Computed values

| compound | space group | case | method | remark | result |
|---|---|---|---|---|---|
| added Na atom in a-WO3 | - | net charge +1, Fermi energy at midgap, cell average over ground-state sites | r2SCAN+rVV10 on r2SCAN geometries | not checked against measurements; a learned potential made the glass | solution energy (against bulk Na) -4.63 eV; solution energy (against a free Na atom) -5.76 eV |
| extra Co atom in hydrogenated amorphous silicon carbide (SiC:H) with 42% H | - | net charge +2, Fermi energy at midgap, cell average over ground-state sites | DD-PBE0 on r2SCAN geometries | not checked against measurements; the glass is a bond-switching model; charge or spin leaves the guest in some cells | solution energy (against a free Co atom) 0.45 eV |
| added Ru atom in a-ZrO2 | - | net charge -1, Fermi energy at midgap, cell average over ground-state sites | PBEsol on r2SCAN geometries | not checked against measurements; a learned potential made the glass; this method may prefer other sites | solution energy (against bulk Ru) 4.53 eV; solution energy (against a free Ru atom) -3.24 eV |
| a-SiO2 | - | one HCl molecule, lowest-energy site in one cell, centered 3.21 Å from the nearest atom of the pristine glass, shortest contact H–O 2.01 Å | rev-vdW-DF2 on r2SCAN+rVV10 geometries | not checked against measurements; a learned potential made the glass | solution energy (from the free gas, negative if bound) -0.42 eV |
| added Mo atom in a-Zr2Al2O7 | - | net charge +3, Fermi energy at midgap, cell average over ground-state sites | r2SCAN+rVV10 on r2SCAN geometries | not checked against measurements; a learned potential made the glass | solution energy (against bulk Mo) 0.61 eV; solution energy (against a free Mo atom) -5.37 eV |
| a-Ga2O3 | - | one H2O molecule, lowest-energy site in one cell, centered 2.3 Å from the nearest atom of the pristine glass, shortest contact H–O 1.68 Å | rev-vdW-DF2 on r2SCAN+rVV10 geometries | not checked against measurements; a learned potential made the glass; for the intact gas, which may also react with the glass | solution energy (from the free gas, negative if bound) -0.65 eV |
| added Ir atom in a-HfO2 | - | net charge +1, Fermi energy at midgap, cell average over ground-state sites | HSE06 on r2SCAN geometries | not checked against measurements; a learned potential made the glass; the glass settled further in some cells | solution energy (against a free Ir atom) -4.08 eV |
| hydrogenated amorphous silicon, with 10% H (modelled as H12Si108) | - | one NO molecule, at one cell's lowest site, centred 2.51 Å from the nearest atom of the undisturbed glass, closest contact N to H 2.36 Å | r2SCAN on r2SCAN+rVV10 geometries | not checked against measurements; a learned potential made the glass; the search can miss sites where the gas takes an electron or reacts; for the intact gas, which may also react with the glass | solution energy (from the free gas, negative if bound) -0.05 eV |
| WSi2 | No. 139 | copper replacing tungsten (Cu_W) | PBEsol on r2SCAN geometries | not checked against measurements; may not be converged with the cell's size | solution energy (against bulk Cu and bulk W) 2.88 eV |
| Al | No. 225 | fluorine in an interstitial position (F_i), ground-state configuration, F adjacent to 4 Al, F2 gas as the F reservoir | r2SCAN meta-GGA | not checked against measurements | solution energy (without zero-point energy) -2.15 eV; solution energy (with zero-point energy) -2.14 eV |
| added Li atom in a-ZrO2 | - | net charge +1, Fermi energy at midgap, cell average over ground-state sites | HSE06 on r2SCAN geometries | not checked against measurements; a learned potential made the glass | solution energy (against a free Li atom) -4.52 eV |
| TaN | No. 187 | cobalt in an interstitial position (Co_i) | r2SCAN meta-GGA | not checked against measurements | solution energy (against bulk Co) 6.79 eV |
| amorphous silicon oxycarbide with 9% C and no H (modelled as Si42C10O64) | - | one Xe atom, at one cell's lowest site, centred 3.45 Å from the nearest atom of the undisturbed glass, closest contact Xe to O 3.46 Å | r2SCAN+rVV10 | not checked against measurements; the glass is a bond-switching model | solution energy (from the free gas, negative if bound) -0.42 eV; zero-point correction to the solution energy 0.01 eV |
| extra Al atom in low-density amorphous SiO2 | - | net charge +1, Fermi energy at midgap, cell average over ground-state sites | r2SCAN meta-GGA | not checked against measurements; the glass is a bond-switching model | solution energy (against bulk Al) 1.08 eV; solution energy (against a free Al atom) -2.51 eV |
| amorphous Si4O5N2 | - | one HF molecule, at one cell's lowest site, centred 2.52 Å from the nearest atom of the undisturbed glass, closest contact H to O 1.62 Å | r2SCAN+rVV10 | not checked against measurements; a learned potential made the glass; for the intact gas, which may also react with the glass | solution energy (from the free gas, negative if bound) -0.67 eV; zero-point correction to the solution energy 0.08 eV |
| RuSi | No. 221 | C at a vacancy trap on the Si sublattice, C uptake from CH4 with H2 evolution, at a site bordered by 1 Si and 4 Ru, counting the cost of creating the vacancy by moving one Si to its elemental phase | RPBE on rescaled r2SCAN geometries | not checked against measurements | solution energy (without zero-point energy) 4.29 eV; solution energy (with zero-point energy from r2SCAN) 3.76 eV |
| W2C | No. 162 | nickel replacing tungsten (Ni_W), element-rich limits at μ_i = μ_i(pure element) or where a vacancy formation energy reaches zero, other compounds neglected | r2SCAN meta-GGA | not checked against measurements | solution energy (W-rich, Ni from bulk Ni) 0.58 eV; solution energy (C-rich, Ni from bulk Ni) 0.54 eV |
| an extra Mo atom in amorphous Ru80P20 | - | relaxed from the largest voids, mean over sites | PBEsol on r2SCAN geometries | not checked against measurements; a learned potential made the glass | solution energy (against bulk Mo) 0.22 eV; solution energy at the easiest hop's saddle (against bulk Mo) 1.82 eV |
| ScAl3 | No. 221 | B at a vacancy trap on the Al sublattice, B uptake from B2H6 with H2 evolution, at a site bordered by 4 Al and 4 Sc, counting the cost of creating the vacancy by moving one Al to its elemental phase | PBEsol on rescaled r2SCAN geometries | not checked against measurements | solution energy (without zero-point energy) 2.35 eV; solution energy (with zero-point energy from r2SCAN) 1.96 eV |
| an extra Ru atom in organosilicate glass (SiCOH) with CH2 as a quarter of its bridges | - | charge -1, Fermi level at mid-gap, mean over cells' lowest sites | PBEsol on r2SCAN geometries | not checked against measurements; the glass is a bond-switching model | solution energy (against bulk Ru) 5.76 eV; solution energy (against a free Ru atom) -2.01 eV |
| Hf | P63/mmc | interstitial O, most stable site, O next to 6 Hf, O taken from O2 gas | RPBE on rescaled r2SCAN geometries | the same calculation in r2SCAN missed its lab check on heats of solution | solution energy (without zero-point energy) -4.99 eV; solution energy (with zero-point energy from r2SCAN) -4.96 eV |
| amorphous SiBCN (hydrogen content 8 at.%, cell composition Si28B24N54C8H10) | - | one H2O molecule, lowest-energy site in one cell, centered 1.93 Å from the nearest atom of the pristine glass, shortest contact H–N 1.58 Å | r2SCAN on r2SCAN+rVV10 geometries | not checked against measurements; the glass is a bond-switching model; for the intact gas, which may also react with the glass | solution energy (from the free gas, negative if bound) -1.01 eV |
| Nb | No. 229 | cobalt on a lattice site (Co_Nb) | PBEsol on r2SCAN geometries | not checked against measurements | solution energy (against bulk Co) -0.06 eV |
| Rh | No. 225 | C bound to a monovacancy, 5 Rh in the C coordination shell, counting the energy to form the vacancy, C chemical potential set by diamond | r2SCAN meta-GGA | not checked against measurements | solution energy (without zero-point energy) 2.28 eV |
| Cu interstitial in a-SiOCN with 11% H | - | in the 0 charge state, mean over the most stable site of each cell | PBEsol on r2SCAN geometries | not checked against measurements; the glass is a bond-switching model | solution energy (against bulk Cu) 2.11 eV; solution energy (against a free Cu atom) -1.96 eV |
| an extra Mg atom in amorphous sp²-bonded BN | - | charge 0, mean over cells' lowest sites | DD-PBE0 on r2SCAN geometries | not checked against measurements; the glass is a bond-switching model; the glass settled further in some cells | solution energy (against a free Mg atom) -3.16 eV |
| TiSi | No. 62 | F at a vacancy trap on the Ti sublattice, F coordination: 3 Ti + 3 Si, incl. E_f of the Ti vacancy, μ_F from F2(g), μ_Ti from elemental Ti | r2SCAN meta-GGA | not checked against measurements | solution energy (without zero-point energy) 1.41 eV; solution energy (with zero-point energy) 1.43 eV |
| AlNi | No. 221 | tungsten replacing nickel (W_Ni), element-rich limits at μ_i = μ_i(pure element) or where a vacancy formation energy reaches zero, other compounds neglected | PBEsol on r2SCAN geometries | not checked against measurements | solution energy (Ni-rich, W from bulk W) 2.69 eV; solution energy (Al-rich, W from bulk W) 1.57 eV |
| fluorosilicate glass (SiOF) with 7% F (modelled as Si36F8O68) | - | one H2O molecule, at one cell's lowest site, centred 2.54 Å from the nearest atom of the undisturbed glass, closest contact H to F 2.00 Å | r2SCAN on r2SCAN+rVV10 geometries | not checked against measurements; the glass is a bond-switching model | solution energy (from the free gas, negative if bound) -0.37 eV |
| TiN | No. 225 | F at a vacancy trap on the N sublattice, F coordination: 6 Ti + 12 N, vacancy E_f included, F ref.: HF with H2 evolved, N ref.: pure element | r2SCAN+rVV10 on rescaled r2SCAN geometries | not checked against measurements | solution energy (without zero-point energy) 2.65 eV; solution energy (with zero-point energy from r2SCAN) 2.58 eV |
| extra Ga atom in hydrogenated amorphous silicon carbide (SiC:H) with 42% H | - | in the 0 charge state, mean over the most stable site of each cell | r2SCAN meta-GGA | not checked against measurements; the glass is a bond-switching model | solution energy (against bulk Ga) 1.80 eV; solution energy (against a free Ga atom) -1.04 eV |
| Ta2N | No. 162 | ruthenium replacing nitrogen (Ru_N), most favorable crystallographically distinct site | PBEsol on r2SCAN geometries | not checked against measurements | solution energy (against bulk Ru and N2) 7.66 eV |